r2SCAN+rVV10 predicts that the TiS2/single-layer SnS2 junction has a unrelaxed work of separation of 0.232 J/m², a spacing of 3.30 Å, a work function of the contact of 5.91 eV and a change of vacuum level on adding the sheet of -0.129 eV.